MgCd4Se5 (space group I-4, tetragonal) was studied in PET-OMat-S (machine-learned potential) (remark: without LO-TO splitting), where its top optical phonon equals 263 cm⁻¹. A silicon atom occupying a phosphorus lattice site (SiP) (site 3 of 4) in In7P4As2Sb (space group Cm, monoclinic) (1 out of 12) was studied in r2SCAN meta-GGA, where its lattice constant a equals 7.403 Å, its lattice constant b equals 4.275 Å, its lattice constant c equals 24.76 Å, its mean distance from the doped site to its 4 nearest neighbours equals 2.572 Å and its change in volume per atom equals 0.151 %. TiNi3Al6 (space group Amm2, orthorhombic) was studied in MEAM (force field), where its shear modulus (Hill average) equals 51.38 GPa, its Young's modulus (Hill average) equals 135.7 GPa, its highest zone-centre vibration of the computed cell equals 437.5 cm⁻¹, its Poisson's ratio (Hill average) equals 0.320, its longitudinal speed of sound in a polycrystal equals 6.516 km/s and its transverse speed of sound in a polycrystal equals 3.350 km/s. Within r2SCAN meta-GGA, a manganese atom occupying a vanadium lattice site (Mn_{V}) (site 1 of 3) in Ti5V3Al2N6 (space group P3m1, trigonal) (11.1% Mn doping) (remark: doubtful) is found to have a spin polarisation near the Fermi level of 6.60 %, a net spin moment of the cell of 5.312 μB and a largest spin moment on one atom of 3.728 μB. Within vdW-DF2, ZrClBr2 (space group Cmcm) is found to have an energy of formation of -1.89 eV per atom. The (0001) surface of Au2CuZn4 (space group R-3m) (13.6 Å film) was studied in WC, where its density of states within about 0.2 eV of the Fermi level equals 0.273 states/eV per atom. Within HSE06 hybrid DFT, the (11-20) surface of InAl3PAs3 (space group R3m) (4.1 Å film) is found to have a calculated band gap of 2.63 eV. A gallium atom occupying a tantalum lattice site (GaTa) in TaSi4C5 (space group P3m1, trigonal) (1 out of 4) was studied in DFT (PBEsol), where its density of states within about 0.4 eV of the Fermi level equals 0.108 states/eV per atom. Within DFT (PBEsol), a (111)-oriented slab of Mn3Sb (ca. 9 Å thick) is found to have a net moment of 1.65 μB per atom. A (100) slab of Cd3Hg2S3Se2 (space group C2, monoclinic) (9.4-Å-thick slab) was studied in r2SCAN meta-GGA, where its ionization potential equals 6.05 eV. Within MACE-MPA-0 (machine-learned potential), the (11-20) surface of RuRh3Co2 (space group P3m1) (6.6 Å film) is found to have a surface energy of 2.45 J/m². A (010) slab of AgCu5 (space group Amm2, orthorhombic) (7.9-Å-thick slab) was studied in EAM (force field), where its surface energy equals 1.28 J/m². A neutral platinum antisite on the hafnium site (PtHf) (site 2 of 2) in Hf2Pt3Ni3 (space group P63/mmc, hexagonal) (48-atom host supercell) was studied in r2SCAN+rVV10, where its density of states within about 0.4 eV of the Fermi level equals 0.689 states/eV per atom. SrMgAu (space group Pnma, orthorhombic) was studied in DFT (PBEsol), where its elastic Debye temperature equals 191.6 K. Within HSE06 hybrid DFT, Sr4PBr5 (space group C2/m, monoclinic) is found to have a lattice constant a of 19.34 Å, a lattice constant b of 4.498 Å, a lattice constant c of 8.751 Å, a density of 3.548 g/cm³, a mean distance to the nearest neighbour of 3.069 Å and a β of the conventional cell of 106.2 °. Within rVV10, the (11-20) surface of Mg2B (space group P-3m1) (6.3 Å film) is found to have a work function of 3.75 eV. Cs2NiPo2 (space group Immm, orthorhombic) was studied in r2SCAN meta-GGA (remark: doubtful), where its hole mass (harmonic mean over directions) equals 2.082 m_e. Within r2SCAN-L, a neutral Si vacancy (site 1 of 7) in Ge2Si7C (space group R3m) (30-atom cell, from the pure elements) (remark: doubtful: it includes the strain energy of another functional's geometry) is found to have a defect formation energy of 2.20 eV. Within r2SCAN+rVV10, a (10-10) slab of ZrNi2Sn (space group P63/mmc, hexagonal) (11.0-Å-thick slab) is found to have a surface energy of 2.52 J/m². Na4In4As3P (space group P1, triclinic) was studied in DFT-LDA (remark: doubtful: it includes the strain energy of another functional's geometry), where its energy of mixing from NaInP and NaInAs in the C2/m structure equals 0.936 meV/atom. Within PET-OMat-S (machine-learned potential), a neutral native aluminum interstitial (Al_{i}) in In4GaAlAs6 (space group Pm, monoclinic) (vs. pure elements, 24 atoms/cell) is found to have a defect formation energy of 1.50 eV. VSCl (space group C2/m, monoclinic) was studied in r2SCAN+D3(BJ) (remark: doubtful: the cells may be in different spin or electronic states, so their differences needn't come from the stated change), where its calculated band gap equals 0.00 eV. Within BEEF-vdW, a germanium atom occupying a gallium lattice site (GeGa) in Mn2IrGa (space group P4/mmm, tetragonal) (1 out of 8) (remark: not the ground state; doubtful: the average over energy may be far from the value at the Fermi level itself, and can even change the other way) is found to have a density of states within about 0.4 eV of the Fermi level of 0.831 states/eV per atom and a spin polarisation near the Fermi level of 1.82 %. ScPtGa (space group Pnma) was studied in PET-MAD-S 1.6 (machine-learned potential), where its energy of formation equals -1.17 eV per atom. A zinc atom occupying a palladium lattice site (ZnPd) (next to 7 Ge and 1 Pd) in Pd3Ge4 (space group R-3m, rhombohedral) (1 out of 12) was studied in DFT (PBEsol), where its density of states within about 0.4 eV of the Fermi level equals 0.384 states/eV per atom. A (11-20) slab of BaYPt2P2 (space group P-3m1, trigonal) (10.3-Å-thick slab) was studied in r2SCAN meta-GGA, where its density of states within about 0.2 eV of the Fermi level equals 0.467 states/eV per atom. Within r2SCAN+rVV10, a neutral native boron interstitial (B_{i}) in Mg3BN3 (space group P4/mmm, tetragonal) (56-atom host supercell) is found to have a net spin moment of the cell of 1 μB and a largest spin moment on one atom of 0.065 μB. Within HSE06 hybrid DFT, BaIrPtO6 (space group P312, trigonal) is found to have a calculated band gap of 1.13 eV. Within DFT (PBEsol), a (110) slab of PdAuSn (space group I4mm, tetragonal) (7.5-Å-thick slab) is found to have a density of states within about 0.2 eV of the Fermi level of 0.422 states/eV per atom. Within EAM (force field), Ta4Mo3 (space group R3m, rhombohedral) is found to have an elastic constant C44 of 81.52 GPa, a Poisson's ratio (Hill average) of 0.325, a longitudinal speed of sound in a polycrystal of 4.860 km/s, a transverse speed of sound in a polycrystal of 2.476 km/s and an elastic Debye temperature of 322.2 K. Within DFT (PBEsol), KNaLiAu3P2 (space group R3m, rhombohedral) is found to have a highest zone-centre vibration of the computed cell of 367.6 cm⁻¹. The (010) surface of CsTlCu2Cl4 (space group I222) (7.9 Å film) was studied in r2SCAN meta-GGA, where its ionization potential equals 5.68 eV.